First-principles data

According to r²SCAN, Li$_3$MgMo$_2$Pd$_{18}$ in #107 has a ΔE$_f$ of -0.22 eV/atom.
According to PET-OMat-S (machine-learned potential), Fe$_{14}$MnSi in #65 (remark: without LO-TO splitting) has a highest Γ-point phonon frequency of 347 cm⁻¹.
At the HSE06 level, SeZr$_3$ in #63 shows a ΔE$_f$ of -0.82 eV/atom.
According to MS2, GaS$_2$Se$_4$Y$_3$ in #1 ((001) biaxial strain, ε = +3.6%) has a calculated band gap of 1.85 eV.
At the r²SCAN level, ordered Ta$_3$W$_{0.5}$Mo$_{0.5}$ in #139 ((110) biaxial strain, ε = +1%) shows a unit-cell parameter a of 4.601 Å, a unit cell dimension c of 13.29 Å, a density of 16.13 g/cc, a ⟨d$_{NN}$⟩ of 2.815 Å, a minimum distance from Mo to its nearest neighbors of 2.797 Å and a largest Mo–ligand distance in the first coordination shell of 2.797 Å.
According to HSE06, AlH$_6$KOs in #149 has a calculated band gap of 3.61 eV.
According to PBEsol, AsAt$_3$P$_2$Sr$_6$ in #12 (+2% strain applied along the [100] axis) (remark: doubtful) has a CBM effective mass of 0.42 m₀.
According to PBEsol, CdCu$_4$Zr in #216 has a bulk elastic modulus of 147 GPa.
According to PBEsol, Ru2Ag2Co in R3m has a density of 11.24 g/cc, a ⟨d$_{NN}$⟩ of 2.613 Å, a unit-cell parameter a of 2.699 Å, a unit cell dimension c of 33.48 Å and a mean bond length between the Ag site and its 12 nearest neighbours of 2.775 Å.
At the HSE06 level, SrPbO2 in P-3m1 shows a density of 7.892 g/cc, a ⟨d$_{NN}$⟩ of 2.568 Å, a unit-cell parameter a of 3.566 Å, a unit cell dimension c of 12.49 Å and a mean bond length between the Pb site and its 6 nearest neighbours of 2.606 Å.
According to DD-RSH-CAM, Cd3STe2 in Imm2 (-1% biaxial strain in the (001) plane) has a calculated band gap of 1.40 eV.
At the MACE-MPA-0 (machine-learned potential) level, Mn5Ge in P-62m shows an arithmetic mean of the Voigt and Reuss shear moduli of 53.16 GPa, a Young's modulus E in the Hill approximation of 141.5 GPa, an elastic constant C$_{11}$ of 242.2 GPa, an elastic constant C$_{12}$ of 139.8 GPa, an elastic constant C$_{13}$ of 59.31 GPa and an elastic constant C$_{33}$ of 261.1 GPa.
At the HSE06 level, pyrochlore O$_7$V$_2$Y$_2$ shows a net spin moment of 0.18 μB/atom.
At the MACE-MPA-0 (machine-learned potential) level, NiO$_6$PbPt$_2$ in #65 shows a bulk elastic modulus of 154 GPa.
At the HSE06 level, In7Pb5 in Pmm2 (+2.25% biaxial strain in the (001) plane) shows a calculated band gap of 0.00 eV.
At the PBEsol level, Ge$_3$SeSn$_2$Te$_4$ in #44 ((001) biaxial strain, ε = +2%) shows a cell volume per atom of 28.0 Å^3/atom.
At the HSE12s level, CuNiPtTi in #47 (at 6 GPa) shows an electronic DOS in a window of about ±0.2 eV centered on the Fermi energy of 0.580 states/eV per atom and a Fermi velocity averaged over the Fermi surface of 3.579 10⁵ m/s.
According to AM05+SOC, fcc tungsten has an electronic DOS in a window of about ±0.2 eV centered on the Fermi energy of 0.995 states/eV per atom and a Fermi velocity averaged over the Fermi surface of 4.802 10⁵ m/s.
According to PET-OMat-S (machine-learned potential), Cd$_2$LiMgSc$_8$Zn$_4$ in #10 has a lowest zone-center optical phonon frequency (negative if imaginary) of 48.27 cm⁻¹.
According to HSE06, CrHgO$_2$ in #166 (++−− spin pattern) has a calculated band gap of 0.00 eV.
According to PBEsol, Hf2ZrTiN4 in C2/m has a cell volume per atom of 11.0 Å^3/atom.
According to PBEsol, MgCd3Zn2O6 in Cm (remark: doubtful: the gap is so narrow that the bands may be inverted) has a hole effective mass (harmonic mean over directions) of 0.237 m₀.
At the r²SCAN+rVV10 level, AlTa$_4$W$_5$ in #123 shows a cell volume per atom of 16.4 Å^3/atom.
At the r²SCAN level, Hg$_3$STe$_3$Zn in #25 shows a density of 7.252 g/cc, a ⟨d$_{NN}$⟩ of 2.637 Å, a unit-cell parameter a of 4.405 Å, a b of 8.988 Å, a unit cell dimension c of 6.258 Å and a mean bond length between the Zn site and its 4 nearest neighbours of 2.564 Å.